Calculated properties

## W_Ga accompanied by added F near the interface of an a-SiO₂ layer on a-InGaZnO₄ (model #2), at a depth of 2.5 Å in amorphous InGaZnO₄ from interface 1
HISS results
remark: one site in one model; the glass itself may hold the carrier; includes a wider rearrangement of the stack; the same calculation in HSE06 missed its lab check
(+2/+1) charge transition level above the a-InGaZnO₄ VBM: 2.89 eV